Calculated properties

[ωB97M-V//ωB97X-D3(BJ)] gaseous ZrH2, name: zirconium dihydride: Zr 5s share of the extra electron's orbital in the relaxed anion = 51 %, Zr 4d share of the extra electron's orbital in the relaxed anion = 36 %, share of the extra electron's orbital in the relaxed anion that lies outside the free atoms' occupied shells = 12 %, root-mean-square radius of the extra electron's orbital in the relaxed anion = 2.5 Å